Computed values

Ti-decorated Σ11 (332)[1-10] STGB of FCC Al, areal solute density 0.89 atoms/nm²; PBEsol (remark: the same calculation in r2SCAN missed its lab check); segregation energy at the most stable site, relative to the most stable site in bulk Al (negative = bound): -0.05 eV